Calculated properties

- hexagonal W2N3, B substitutional on N (3-fold site), 1 in 24: hybrid DFT (HSE06) (remark: doubtful: it includes the strain energy of another functional's geometry) substitution energy -5.4 eV
- tetragonal CaZn3Al (I4mm), Ni substitutional on Zn (4-fold site), 1 in 15: DFT (r2SCAN) substitution energy 0.0 eV
- delafossite ScCuO2 (R-3m), La substitutional on Sc, 1 in 13: vdW-DF3-opt2 (remark: doubtful: it includes the strain energy of another functional's geometry) substitution energy 1.3 eV
- orthorhombic YbCuSb (Cmc21), Bi substitutional on Sb, 1 in 8: BEEF-vdW (remark: doubtful: it includes the strain energy of another functional's geometry) substitution energy 0.5 eV
- monoclinic Ca2CuGe2 (C2/m), Hf substitutional on Ca (11-fold site), 1 in 12: r2SCAN+D3(BJ)-ATM substitution energy 0.6 eV
- tetragonal Sr5Mg4Zn (P4/mmm), Al substitutional on Zn, 1 in 4: hybrid DFT (HSE06) (remark: doubtful: it includes the strain energy of another functional's geometry) substitution energy -0.1 eV
- Ti2C (I41/amd), Ru substituting for Ti, 1 in 16: optB88-vdW (remark: doubtful: it includes the strain energy of another functional's geometry) substitution energy 1.4 eV
- monoclinic Pb2OClI (C2/m), S substitutional on O, 1 in 6: SevenNet-0 (machine-learned potential) substitution energy 1.6 eV